Computed values

| Formula | Symmetry | Case | Method | Hole mass (harmonic mean over directions) [m_e] | Energy relative to the unstrained cell [meV/atom] | Shear stress [GPa] |
|---|---|---|---|---|---|---|
| Mg4SnSe5 | R-3m | +2.25% shear strain between [0001] and [11-20] | GGA-PBEsol | 0.577 | 1.469 | 0.970 |